With DFT (r2SCAN), we obtain for tetragonal BaSm₂PdO₅ (P4/mbm, tetragonal) (remark: 4f levels left out) an energy above hull (E_hull) of 0.0 meV/atom and a density ρ of 7.92 g/cm3. Calculations on orthorhombic Li₄TaN₃ (Ibca, orthorhombic) (600 K) with DFT (r2SCAN) yield a lattice thermal conductivity κ_L of an individual 100 nm crystallite along the a axis of 3.1 W/(m·K), a κ_L ∥ b (within one 100 nm grain) of 2.6 W/(m·K) and a lattice thermal conductivity along the c axis within a single 100 nm grain of 2.5 W/(m·K). With HSE06+SOC, we obtain for holes in orthorhombic barium perchlorate (Ba(ClO₄)₂) (Fddd, orthorhombic) (remark: The holes are so heavy that they may hop rather than move in bands, which the calculation assumes) a thermopower at room temperature for a doping level of 1e+18 cm⁻³ of 784 uV/K, a thermopower at room temperature for a doping level of 1e+19 cm⁻³ of 586 uV/K, a thermopower at room temperature for a doping level of 1e+20 cm⁻³ of 387 uV/K and a thermopower at room temperature for a doping level of 1e+21 cm⁻³ of 192 uV/K. Calculations on holes in tetragonal indium monoselenide (InSe) (I4/mmm, tetragonal) with HSE06+SOC yield a maximum S²σ/τ at room temperature of 9.1 ×10¹⁰ W/(m K² s), a maximum S²σ/τ at 600 K of 31 ×10¹⁰ W/(m K² s) and a maximum S²σ/τ at 900 K of 61 ×10¹⁰ W/(m K² s). Calculations on La5Mo4O16 (P1) with r²SCAN+U yield a magnetic moment of 0.12 μB per atom. Calculations on conduction electrons in monoclinic Sr₆TeSe₂S₃ (C2/m, monoclinic) with r²SCAN+SOC yield a maximum S²σ/τ at room temperature of 10 ×10¹⁰ W/(m K² s), a maximum S²σ/τ at 600 K of 29 ×10¹⁰ W/(m K² s) and a maximum S²σ/τ at 900 K of 48 ×10¹⁰ W/(m K² s). With r²SCAN+U, we obtain for rhombohedral La₂MgNiO₆ (R3̄, rhombohedral) (600 K) an ω at 50% κ_ph accumulation of 103 cm-1 and an ω at 90% κ_ph accumulation of 422 cm-1. Calculations on cubic Na₂Mg₂P₃O₉N (P2₁3, cubic) with DFT (r2SCAN) yield a single-axis rms displacement u_rms (Na, 0 K) of 0.072 Å, a single-axis rms displacement u_rms (Mg, 0 K) of 0.050 Å, a single-axis rms displacement u_rms (P, 0 K) of 0.040 Å, a single-axis rms displacement u_rms (O, 0 K) of 0.058 Å and a single-axis rms displacement u_rms (N, 0 K) of 0.049 Å. With DFT (r2SCAN), we obtain for ScSeS (C2/m) a single-axis rms displacement u_rms (Sc, 298 K) of 0.096 Å, a single-axis rms displacement u_rms (Se, 298 K) of 0.108 Å and a single-axis rms displacement u_rms (S, 298 K) of 0.091 Å. Calculations on triclinic LiCaP₃O₉ (P1̄, triclinic) with hybrid DFT (HSE06) yield an ε_inf of 2.50, a n of 1.58, a birefringence δ of 0.027, a sub-bandgap reflectance of 0.051 and an optical polarizability of 13.2 Å³ per formula unit. Calculations on conduction electrons in tetragonal Zn₂GeSiP₄ (I4̄, tetragonal) with r²SCAN+SOC yield a thermopower at room temperature for a doping level of 1e+18 cm⁻³ of -434 uV/K, a thermopower at room temperature for a doping level of 1e+19 cm⁻³ of -244 uV/K, a thermopower at room temperature for a doping level of 1e+20 cm⁻³ of -97 uV/K and a thermopower at room temperature for a doping level of 1e+21 cm⁻³ of -46 uV/K. Calculations on monoclinic manganese(II) thiocyanate (Mn(SCN)₂) (C2/m, monoclinic) with r²SCAN+rVV10 yield a r.m.s. amplitude of vibration of nitrogen parallel to the a axis at 298 K of 0.117 Å, a root mean square displacement (RMSD) of N along the crystallographic b axis at 298 K of 0.168 Å, a √⟨u_c²⟩ of N at 298 K of 0.160 Å, a r.m.s. amplitude of vibration of sulfur parallel to the a axis at 298 K of 0.118 Å, a root mean square displacement (RMSD) of S along the crystallographic b axis at 298 K of 0.147 Å and a √⟨u_c²⟩ of S at 298 K of 0.146 Å.